First-principles data

[HSE06] MoPtPdNi in P4mm, tetragonal, (110) face, 5.7 Å thick film: computed band-gap energy = 0.00 eV
[HSE06] Ni5Ge in Cmmm, orthorhombic, (100) face, 3.5 Å thick film: computed band-gap energy = 0.00 eV
[LDA] Y3Ge4 in Cmcm, orthorhombic: computed band-gap energy = 0.00 eV
[sX-LDA] NaCaP in F-43m, cubic: computed band-gap energy = 2.16 eV
[HSE06] MgRhNiIn in F-43m, cubic, (110) face, 4.4 Å thick film: computed band-gap energy = 0.00 eV
[HSE06+D3] ZrSn2S2Se4 in C2/m, monoclinic, 2D sheet, 1-layer-thick film (remark: doubtful: differences from other cells or methods may come from unequal k-meshes, smearings or other settings): computed band-gap energy = 1.13 eV
[HSEsol] LiMgBN2 in I-4m2, tetragonal, (100) face, 11.3 Å thick film: computed band-gap energy = 3.62 eV
[r2SCAN] BaCaBiBr in R-3m, (10-11) surface, 4.5 Å film: computed band-gap energy = 1.93 eV
[HISS] KNaZnSe2, (001)-oriented slab, thickness ≈ 8 Å, indices referred to the ordered cell, O substituted for the outermost Se: computed band-gap energy = 3.13 eV
[PBEsol] V5Au in Cmmm, orthorhombic: computed band-gap energy = 0.00 eV
[r²SCAN+D4] Cd2HgS2Te in I-4m2, tetragonal, (100) face, 8.6 Å thick film: computed band-gap energy = 1.17 eV
[LDA] InAlBP3 in P3m1, trigonal, (11-20) face, 5.6 Å thick film: computed band-gap energy = 0.50 eV